{"formula": "diffusion of N through the fcc Ir lattice", "xc": "RPBE", "remark": "the same calculation in r2SCAN missed its lab check", "ΔE_sub of N relative to the most stable N state there [eV]": 0.81, "energy of N in the interstitial position above its ground-state configuration there [eV]": 0.00}